With TPSS, we obtain for ordered Cs<sub>0.5</sub>Rb<sub>0.5</sub>O (Imm2) (remark: doubtful: it includes the strain energy of another functional's geometry) an E<sub>f</sub> of -1.0 eV/atom.
With SevenNet-l3i5 (machine-learned potential), we obtain for rock-salt rubidium chloride an E<sub>f</sub> of -2.0 eV/atom. As measured, it has a formation enthalpy of -435.4 kJ/mol (B1, 298.15 K).
With PET-MAD-S 1.6 (machine-learned potential), we obtain for monoclinic CuF2 (P21/c) an E<sub>f</sub> of -1.7 eV/atom. When it is measured, the formation enthalpy is -542.7 kJ/mol (298 K).
Calculations on HfO<sub>6</sub>Sr<sub>2</sub>Zr (P2<sub>1</sub>/c) with DFT-PBEsol (remark: doubtful: it includes the strain energy of another functional's geometry) yield an E<sub>f</sub> of -3.4 eV/atom.
With DFT-r2SCAN, we obtain for Zr2NbCN2 (Imm2) an E<sub>f</sub> of -1.5 eV/atom.
With PET-OMAD-S (machine-learned potential), we obtain for Al<sub>12</sub>Mo (Im-3) an E<sub>f</sub> of -0.1 eV/atom.
Calculations on HgMgSeTe (R3m) with DFT-r2SCAN yield an E<sub>f</sub> of -0.7 eV/atom.
Calculations on ordered Sn<sub>0.75</sub>Ge<sub>0.25</sub> (P3m1) with DFT-PBE yield an E<sub>f</sub> of 0.1 eV/atom.
With DFT-PBE, we obtain for ordered ZnS<sub>0.75</sub>Se<sub>0.25</sub> (Cm) an E<sub>f</sub> of -0.8 eV/atom.
With DFT-PBE, we obtain for Ba2SrSn3O9 (P-3m1) an E<sub>f</sub> of -2.2 eV/atom.
Calculations on GeLaNbO<sub>8</sub>Si (I-4m2) with MACE-MPA-0 (machine-learned potential) yield an E<sub>f</sub> of -2.6 eV/atom.
Calculations on ordered Hf<sub>0.5</sub>Zr<sub>0.5</sub>N (P4/mmm) with DFT-PBEsol (remark: doubtful: it includes the strain energy of another functional's geometry) yield an E<sub>f</sub> of -2.0 eV/atom.
Calculations on CoCuSi<sub>2</sub> (Pmn2<sub>1</sub>) with SevenNet-0 (machine-learned potential) (remark: doubtful: it relaxed to a cell whose proportions differ from the given one's by over 8%) yield an E<sub>f</sub> of -0.2 eV/atom.
With PBE+D3, we obtain for Mg4GeSiO8 (P3m1) (remark: doubtful: it includes the strain energy of another functional's geometry) an E<sub>f</sub> of -2.6 eV/atom.
Calculations on CN<sub>2</sub>Ti<sub>3</sub> (Immm) with DFT-PBE yield an E<sub>f</sub> of -1.5 eV/atom.
With PET-OMAD-S (machine-learned potential), we obtain for a free-standing 2D crystal of SSc<sub>4</sub>Se<sub>2</sub>Te<sub>3</sub> an E<sub>f</sub> of -1.4 eV/atom.
With r2SCAN+rVV10, we obtain for Al<sub>2</sub>As<sub>6</sub>B<sub>3</sub>In (Cm) (remark: doubtful: it includes the strain energy of another functional's geometry) an E<sub>f</sub> of 0.0 eV/atom.
With DFT-r2SCAN, we obtain for LaIr2Si2 (I4/mmm) (remark: doubtful: it includes the strain energy of another functional's geometry) an E<sub>f</sub> of -1.1 eV/atom.
With PET-OMAD-S (machine-learned potential), we obtain for a sheet of ReMoS2Se2 (C2/m) (1 layer) (remark: doubtful: it includes the strain energy of another functional's geometry) an E<sub>f</sub> of -0.6 eV/atom.
With PBE+D3(BJ), we obtain for a free-standing 2D crystal of CdI2-type platinum(IV) selenide (1 layer thick) an E<sub>f</sub> of -0.2 eV/atom.
Calculations on ordered TlSe<sub>0.25</sub>S<sub>0.75</sub> (Fmm2) with PET-OMat-S (machine-learned potential) yield an E<sub>f</sub> of -0.2 eV/atom.
Calculations on MgO<sub>8</sub>Rh<sub>4</sub>Zn (F-43m) with DFT-r2SCAN (remark: doubtful: it includes the strain energy of another functional's geometry) yield an E<sub>f</sub> of -1.4 eV/atom.
With DFT-PBE, we obtain for Pt3CoSi4 (Cmc21) an E<sub>f</sub> of -0.6 eV/atom.
With DFT-PBE, we obtain for Al<sub>6</sub>AsP<sub>2</sub>Sb<sub>3</sub> (P31m) an E<sub>f</sub> of -0.3 eV/atom.
With DFT-PBE, we obtain for AlGaO<sub>6</sub>Sc<sub>2</sub> (R3) (remark: doubtful: it includes the strain energy of another functional's geometry) an E<sub>f</sub> of -2.9 eV/atom.
Calculations on rhombohedral lanthanum gallium oxide with MACE-MPA-0 (machine-learned potential) yield an E<sub>f</sub> of -2.8 eV/atom.
Calculations on a free-standing 2D crystal of Br<sub>4</sub>Mo<sub>3</sub>P<sub>4</sub>W with PW91 (remark: doubtful: it includes the strain energy of another functional's geometry) yield an E<sub>f</sub> of -0.2 eV/atom.
Calculations on magnesium tin nitride (P-6m2) with SevenNet-0 (machine-learned potential) yield an E<sub>f</sub> of -0.3 eV/atom.
Calculations on tetragonal hafnium(IV) oxide with SevenNet-l3i5 (machine-learned potential) yield an E<sub>f</sub> of -3.5 eV/atom. In the lab, HfO2 (phase not stated) shows a formation enthalpy of -1113.7 kJ/mol.
Calculations on BaHf<sub>2</sub>O<sub>6</sub>Sr (Cmmm) with optB88-vdW (remark: doubtful: it includes the strain energy of another functional's geometry) yield an E<sub>f</sub> of -3.7 eV/atom.
Calculations on ordered InP<sub>0.8</sub>As<sub>0.2</sub> (Imm2) with DFT-PBE yield an E<sub>f</sub> of -0.3 eV/atom.
Calculations on BaPbMoWO8 (I-4) with DFT-PBEsol yield an E<sub>f</sub> of -2.3 eV/atom.